compound & space group & system & functional & remark & surface energy [J/m²] & observed \\
\hline
antiperovskite Er$_3$AlC & - & (221)-oriented surface & r2SCAN & - & 1.61 & - \\
Ca2Au2Pb & P4/mbm & (111) surface & r2SCAN & - & 0.74 & - \\
Mn3FeP4 & Pm & (10-1) surface & r2SCAN & - & 1.30 & - \\
Cu$_{23}$Ag$_{17}$ intermetallic & No. 1 & (011)-oriented surface & r2SCAN & - & 1.19 & - \\
Y$_2$Si (yttrium silicide) & No. 139 & (112)-oriented surface & r2SCAN & - & 1.03 & - \\
MAX-phase Ti$_2$GeC & - & (20$\bar{2}$1)-oriented surface & r2SCAN & - & 1.99 & - \\
Mn$_5$Ge$_3$ (manganese germanide) & No. 193 & (10$\bar{1}$0)-oriented surface & r2SCAN & - & 1.38 & - \\
Heusler Cu$_2$TiAl & - & (111)-oriented surface & r2SCAN & - & 2.08 & - \\
ZrCuGeSi & No. 129 & (001)-oriented surface & r2SCAN & - & 1.32 & - \\
CdZn$_4$S$_5$ (cadmium zinc sulfide) & No. 82 & (100)-oriented surface & r2SCAN & - & 0.70 & - \\
Fe$_2$TiSi (iron titanium silicide) & No. 225 & (311)-oriented surface, spin-restricted & r2SCAN & - & 3.68 & - \\
Ca$_2$Ga$_2$Se$_2$S$_3$ & No. 164 & (0001)-oriented surface & r2SCAN & - & 0.03 & - \\
D03 Fe3Ga & Fm-3m & (210) surface & r2SCAN & - & 2.00 & - \\
Hf3ZrO8 & P2 & (110) surface & r2SCAN & - & 1.62 & - \\
chalcopyrite BeSiAs$_2$ & - & (101)-oriented surface & r²SCAN+rVV10 & - & 1.22 & - \\
Ga$_2$GeO$_5$ & No. 58 & (110)-oriented surface & r2SCAN & - & 0.64 & - \\
BeGeAs2 & I-42d & (112) surface & r²SCAN+rVV10 & may be polar & 1.21 & - \\
LuFe$_4$Ge$_2$ (lutetium iron germanide) & No. 58 & (130)-oriented surface & r2SCAN & - & 1.76 & - \\
Y$_2$Mo$_3$Si$_4$ (yttrium molybdenum silicide) & No. 14 & (110)-oriented surface & r2SCAN & - & 1.97 & - \\
BaMg5Sn2 & Immm & (011) surface & r2SCAN & - & 0.70 & - \\
MgZnSe2 & I-42d & (100) surface & r2SCAN & - & 0.67 & - \\
Fe$_3$Al (triiron aluminide) & No. 225 & (100)-oriented surface & r2SCAN & - & 2.19 & - \\
L12 Cu$_3$Al & No. 221 & (100)-oriented surface & r2SCAN & - & 1.77 & - \\
BaSrPb$_6$ intermetallic & No. 166 & (20$\bar{2}$5)-oriented surface & r2SCAN & - & 0.39 & - \\
double perovskite Ba2NiMoO6 & Fm-3m & (111) surface & r²SCAN+U & - & 1.04 & - \\
Zn2AsI & I-42d & (102) surface & r²SCAN+rVV10 & - & 0.52 & - \\
Er$_2$MgGa$_2$ intermetallic & No. 127 & (301)-oriented surface & r2SCAN & - & 1.33 & - \\
Rb$_2$Se$_2$O$_7$ & No. 15 & (010)-oriented surface & r2SCAN & - & 0.19 & - \\
Y$_2$N (yttrium nitride) & No. 166 & (0001)-oriented surface & r2SCAN & - & 0.95 & - \\
Co (cobalt metal) & No. 225 & (331)-oriented surface & r2SCAN & - & 2.72 & Co (Fm-3m): mean surface energy = 2.282 J/m² (high temperature, near melting point) \\
tetragonal Cd2AsBr(102) surface & I-42d & - & r²SCAN+rVV10 & - & 0.44 & - \\
Hf5Ge3 & P63/mcm & (10-12) surface & r2SCAN & - & 1.86 & - \\